Simulation summary

compound	case	functional	remark	shortest bond length Ti-Si [Å]	longest bond length Ti-Si [Å]	bond length Ti-N (to the adsorbate) [Å]
clean C54-TiSi2(001)	surface Ti atom (bonded to 8 Si, and to N of the adsorbate; 0.1 Å above the adsorbate-free surface's top heavy atom; one of 2 alike) beside intact adsorbed Ti(NMe2)4, coverage 0.64 per nm²	r2SCAN+rVV10	the thin slab distorts; the surface is metastable, as it has a lower form; partly dissociated, with a bond stretched by over 18%	2.64	2.93	2.08